{"compound": "trigonal K2Mg2Si2O7", "space_group": "P-31m", "system": "(10-10) slab, 4.4 Å thick film", "method": "GGA-PBEsol", "electron affinity [eV]": 1.23}
{"compound": "Ba2SeTe", "space_group": "Pmmn", "system": "(001) surface, 9.6 Å film", "method": "HSE06 hybrid DFT", "electron affinity [eV]": 2.33}
{"compound": "tetragonal PdS", "space_group": "P4_2/mmc", "system": "(101) slab, 15.1 Å thick film", "method": "TASK", "electron affinity [eV]": 5.27}
{"compound": "Ca2Zn2SiGe", "space_group": "P-6m2", "system": "(11-20) surface, 8.4 Å film", "method": "r2SCAN+D3(BJ)", "electron affinity [eV]": 3.31}
{"compound": "tetragonal ThNI", "space_group": "P4/nmm", "system": "freestanding sheet, 3-layer-thick film", "method": "rev-vdW-DF2", "electron affinity [eV]": 3.43}
{"compound": "NaTlO2", "space_group": "I41/amd", "system": "(101) surface, 8.5 Å film", "method": "GGA-PBEsol", "electron affinity [eV]": 3.68}
{"compound": "orthorhombic BaZnOS", "space_group": "Pca2_1", "system": "(100) slab, 15.6 Å thick film", "method": "r2SCAN meta-GGA", "electron affinity [eV]": 2.04}
{"compound": "K5H4F", "space_group": "Immm", "system": "(100) surface, 3.9 Å film", "method": "r2SCAN meta-GGA", "electron affinity [eV]": 0.51}
{"compound": "monoclinic ordered In0.6Ga0.4As0.8Sb0.2", "space_group": "Cm", "system": "(010) slab, 6.4 Å thick film", "method": "HISS", "electron affinity [eV]": 4.39}
{"compound": "tetragonal RbCaCl3", "space_group": "P4/mbm", "system": "(101) slab, 4.4 Å thick film", "method": "HSE06 hybrid DFT", "electron affinity [eV]": 1.42}
{"compound": "orthorhombic ZrO2", "space_group": "Pca2_1", "system": "(110) slab, 3.6 Å thick film", "method": "HSEsol", "electron affinity [eV]": 1.90, "measured": "ZrO2 (phase not stated): electron affinity = 2.5 eV"}
{"compound": "Pb4AsI5", "space_group": "C2/m", "system": "(100) surface, 9.6 Å film", "method": "DFT-LDA", "electron affinity [eV]": 4.19}
{"compound": "monoclinic CaBi2O4", "space_group": "C2/m", "system": "(001) slab, 12.2 Å thick film", "method": "r2SCAN+rVV10", "electron affinity [eV]": 3.40}
{"compound": "tetragonal CsLiMgS2", "space_group": "I-4m2", "system": "(100) slab, 4.2 Å thick film", "method": "SCAN+rVV10", "electron affinity [eV]": 1.39}
{"compound": "orthorhombic MgPb2SSe2", "space_group": "Imm2", "system": "(010) slab, 8.8 Å thick film", "method": "r2SCAN meta-GGA", "electron affinity [eV]": 3.35}
{"compound": "trigonal Mg2MnI6", "space_group": "P-31m", "system": "freestanding sheet, 2-layer-thick film", "method": "rVV10", "electron affinity [eV]": 4.22}
{"compound": "rhombohedral LiN3", "space_group": "R-3m", "system": "(11-20) slab, 9.7 Å thick film", "method": "sX-LDA", "electron affinity [eV]": 2.37}
{"compound": "CuC3NH4I", "system": "freestanding sheet", "method": "HLE17", "electron affinity [eV]": 4.85}
{"compound": "trigonal K2CuCoH6", "space_group": "P-3m1", "system": "(11-20) slab, 5.6 Å thick film", "method": "r2SCAN meta-GGA", "electron affinity [eV]": 1.14}
{"compound": "hexagonal LaLuO3", "space_group": "P6_3/mmc", "system": "(11-20) slab, 7.6 Å thick film", "method": "r2SCAN meta-GGA", "electron affinity [eV]": 1.43}
{"compound": "monoclinic ordered In0.25Ga0.75P0.5As0.5", "space_group": "Cm", "system": "(010) slab, 6.0 Å thick film", "method": "r2SCAN meta-GGA", "electron affinity [eV]": 4.72}
{"compound": "δ-GaSe", "space_group": "P6_3mc", "system": "freestanding sheet, 3-layer-thick film", "method": "PBEsol+D3(BJ)", "electron affinity [eV]": 3.94, "measured": "GaSe (phase not stated): electron affinity = 3.35 eV"}
{"compound": "monoclinic CrClBr2", "space_group": "C2/m", "system": "freestanding sheet, 2-layer-thick film", "method": "rev-vdW-DF2", "electron affinity [eV]": 4.96}
{"compound": "monoclinic CdSbSe2I", "space_group": "C2/m", "system": "(110) slab, 7.9 Å thick film", "method": "HISS+SOC", "electron affinity [eV]": 4.12}